{"formula": "solid C4H11ClGe (SMILES [CH3][Ge]([CH3])([CH3])[CH2]Cl)", "case": "molecular crystal, space group Pna21, 4 formula units per primitive cell, hypothetical packing copied from the Si analogue", "xc": "rev-vdW-DF2", "mean Ge-C bond length [Å]": 1.966, "shortest non-bonded Cl...H distance between molecules [Å]": 2.74, "shortest intermolecular H···H distance [Å]": 2.30, "shortest non-bonded C...H distance between molecules [Å]": 2.92}